Calculated properties

compound  symmetry  case  theory  remark  result
amorphous In-Zn oxide (In:Zn = 1:1)  -  O atom (neighbours Zn at 1.98 Å (which has 4 O), Zn at 2.00 Å (4 O), In at 2.10 Å (4 O), In at 2.39 Å (6 O)), defect-free, quenched sample 6  HSE06 ΔSCF on r2SCAN geometries  not checked against measurements; a learned potential made the glass  core-level O 1s binding-energy shift (relative to its element's mean in the defect-free film) 0.43 eV
monoclinic HfO2  P21/c  C on O's site next to Sr on Hf's site, charge +2, on the O site with 3 Hf at 2.04 to 2.14 Å, atom: O with 1 C at 1.30 Å, 2 Hf at 2.17 to 2.41 Å and 1 Sr at 2.36 Å, 1.3 Å from the defect  HSE06 ΔSCF on r2SCAN geometries  such values missed their lab check  core-level O 1s binding-energy shift (relative to the same site in the perfect crystal) 3.37 eV; core-level O 1s binding-energy shift (relative to the mean over O's sites in the perfect crystal) 3.11 eV
amorphous oxide with a metal composition of In:Ga:Zn = 2:1:3  -  O atom (neighbours Zn at 1.95 Å (which has 4 O), Zn at 1.98 Å (4 O), Zn at 1.98 Å (4 O), Zn at 2.04 Å (4 O)), no defects, quench #4  r2SCAN ΔSCF  not checked against measurements; a learned potential made the glass  core-level O 1s binding-energy shift (relative to its element's mean in the defect-free film) 0.17 eV
a-InZnO (In:Zn = 2:1)  -  O atom (neighbours In at 2.09 Å (which has 6 O), In at 2.14 Å (5 O), In at 2.22 Å (5 O); 2.62 Å from the defect) at interstitial H (charge -1; as H on metal; nearest metals Zn at 1.7 Å, In at 2.0 Å, Zn at 2.5 Å, In at 3.1 Å and In at 3.3 Å)  r2SCAN ΔSCF  not checked against measurements; a learned potential made the glass; usually not the lowest form at this charge; includes a lasting rearrangement of the glass; without the cell's charged background, about 0.2 eV higher per unit of positive charge  core-level O 1s binding-energy shift (relative to its element's mean in the defect-free film) -0.71 eV
Mo(110), with half a layer of O in threefold hollows (2×1)  -  O atom (in ClMoO2; bonded to Mo, and to Mo of the surface) of the adsorbed product of the step MoO2Cl2 → MoO2Cl* + Cl*, coverage 0.89 per nm²  r2SCAN ΔSCF on r2SCAN+rVV10 geometries  not checked against measurements; the product may have lower forms  core-level O 1s binding-energy shift (relative to O bonded to Mo in gaseous MoO2Cl2, after adding the adsorbate-free surface's work function) -3.17 eV; initial-state part of the O 1s shift (relative to O bonded to Mo in gaseous MoO2Cl2, after adding the adsorbate-free surface's work function) -0.16 eV; final-state (screening) part of the O 1s shift (relative to O bonded to Mo in gaseous MoO2Cl2, after adding the adsorbate-free surface's work function) -3.01 eV
amorphous In-Ga-Zn oxide (In:Ga:Zn = 3:2:1)  -  O atom (neighbours Ga at 1.83 Å (which has 4 O), Zn at 1.92 Å (4 O), In at 2.12 Å (5 O); 2.49 Å from the defect) at an O vacancy with one H 2.4 Å away (charge -1; as H on metal; the missing O was bonded to 1 In, 1 Ga and 2 Zn; the metals nearest to the vacant site are In at 1.7 Å, In at 1.9 Å, Ga at 2.5 Å, In at 2.5 Å and In at 3.4 Å)  r2SCAN ΔSCF  not checked against measurements; a learned potential made the glass; it may ionize in a larger cell; metals trap two of the electrons, and in HSE06 such forms are almost never as stable as charge +1; without the cell's charged background, about 0.2 eV higher per unit of positive charge  core-level O 1s binding-energy shift (relative to its element's mean in the defect-free film) -0.52 eV
a-InGaO (In:Ga = 2:1)  -  O atom (neighbours In at 2.16 Å (which has 5 O), In at 2.18 Å (5 O), In at 2.24 Å (5 O), In at 2.44 Å (6 O); 2.33 Å from the defect) at an O vacancy holding one H (charge +1; as H on metal; the missing O was bonded to 2 In and 1 Ga; nearest metals Ga at 1.9 Å, In at 2.3 Å, In at 2.6 Å, In at 3.2 Å and In at 3.4 Å)  LAK ΔSCF on r2SCAN geometries  not checked against measurements; a learned potential made the glass; without the cell's charged background, about 0.2 eV higher per unit of positive charge  core-level O 1s binding-energy shift (relative to its element's mean in the defect-free film) 0.39 eV
hydroxylated hexagonal La2O3(0001) surface at a coverage of 10.0 OH nm⁻²  -  surface O atom (bonded to H and 2 La, and to Al of the adsorbate; donating an H bond to O; 0.1 Å above the adsorbate-free surface's top heavy atom) beside the adsorbed product of the step O-AlMe(OiPr)* + H2O → O-Al(OH)(OiPr)* + CH4 (earlier: AlMe2(OiPr) monomer binds at O-H and loses Me as CH4), surface coverage 0.83 nm⁻²  PBEsol ΔSCF on r2SCAN+rVV10 geometries  its lab check passed, but had no case like this; one of several forms of this termination; the surface is metastable, as it has a lower form; the substrate's O line converged slowly; the product may have lower forms; a little less sure, as it converged slowly  core-level O 1s binding-energy shift (relative to the substrate's own line) 2.94 eV
amorphous HfO2 on an amorphous InGaZnO4 substrate  -  O atom (bonded to 1 H at 1.00 Å and 2 Ga at 1.89 to 1.95 Å; bonded to the added H; 3.3 Å into the amorphous InGaZnO4 from the interface) at interstitial H (charge +1; 4.0 Å into the amorphous InGaZnO4 from the interface) in a stack  HSE06 ΔSCF  atoms' shifts narrowly missed their lab check; one small model of the interface  core-level O 1s binding-energy shift (relative to the mean line inside the amorphous InGaZnO4 without the defect) 1.48 eV
amorphous In-Zn oxide (In:Zn = 1:5)  -  O atom (neighbours Zn at 1.94 Å (which has 4 O), Zn at 2.02 Å (4 O), In at 2.11 Å (5 O), In at 2.31 Å (5 O); 2.4 Å from the defect) at an O vacancy (charge +2; the missing O was bonded to 2 In and 2 Zn; nearest metals Zn at 2.3 Å, Zn at 2.4 Å, In at 2.4 Å, In at 2.7 Å and Zn at 2.9 Å)  LAK ΔSCF on r2SCAN geometries  not checked against measurements; a learned potential made the glass; without the cell's charged background, about 0.2 eV higher per unit of positive charge  core-level O 1s binding-energy shift (relative to its element's mean in the defect-free film) 0.49 eV
a-GaZnO (Ga:Zn = 1:2)  -  O atom (of a hydroxyl; neighbours Zn at 1.96 Å (which has 4 O), Zn at 2.02 Å (4 O), Zn at 2.27 Å (4 O); H at 0.990 Å; 0.99 Å from the defect) at interstitial H (charge +1; as a hydroxyl; nearest metals Zn at 2.3 Å, Zn at 2.5 Å, Ga at 2.6 Å, Zn at 2.8 Å and Ga at 2.9 Å)  LAK ΔSCF on r2SCAN geometries  a learned potential made the glass; includes a lasting rearrangement of the glass; without the cell's charged background, about 0.2 eV higher per unit of positive charge  core-level O 1s binding-energy shift (relative to its element's mean in the defect-free film) 1.05 eV
bare rutile-phase TiO2 (110) substrate  -  O atom (in CHO2; bonded to C, and to Ti of the surface; one of 2 alike) of reacted HCOOH (split into CHO2 (on Ti) and H (on O)), surface coverage 0.87 nm⁻²  PBEsol ΔSCF on r2SCAN+rVV10 geometries  not checked against measurements; other products may be lower  core-level O 1s binding-energy shift (relative to O bonded to C in gaseous HCOOH) -0.91 eV